{"compound": "tetragonal Ti2Ni", "space_group": "No. 140", "system": "lattice parameters set to Hf2Ni values", "method": "PET-OMat-S (machine-learned potential)", "remark": "without LO-TO splitting", "ω_max(Γ) [cm-1]": 199}
{"compound": "cubic Sr6AlFeO2", "space_group": "No. 225", "system": "-1.5% strain along the [111] axis, no transverse cell relaxation", "method": "GGA-PBEsol", "remark": "without LO-TO splitting", "ω_max(Γ) [cm-1]": 310}
{"compound": "tetragonal LaFe2Ge2", "space_group": "No. 139", "system": "ε_[100] = +1.6%, uniaxial", "method": "GGA-PBEsol", "remark": "without LO-TO splitting", "ω_max(Γ) [cm-1]": 318}
{"compound": "hexagonal YPdP", "space_group": "No. 194", "system": "(0001) biaxial strain, ε_∥ = +3%, ε_⊥ = 0", "method": "HSE", "remark": "without LO-TO splitting", "ω_max(Γ) [cm-1]": 251}
{"compound": "tetragonal Mg2YNi2", "space_group": "No. 139", "method": "HSE", "remark": "without LO-TO splitting", "ω_max(Γ) [cm-1]": 343}
{"compound": "tetragonal In3Al2As5", "space_group": "No. 119", "method": "r²SCAN", "remark": "without LO-TO splitting", "ω_max(Γ) [cm-1]": 363}
{"compound": "orthorhombic KNa2AuS2", "space_group": "No. 58", "method": "N12", "remark": "without LO-TO splitting", "ω_max(Γ) [cm-1]": 373}
{"compound": "tetragonal MgPd2Ag", "space_group": "No. 123", "method": "SevenNet-0 (machine-learned potential)", "remark": "doubtful: it relaxed to a cell whose proportions differ from the given one's by over 8%; without LO-TO splitting", "ω_max(Γ) [cm-1]": 232}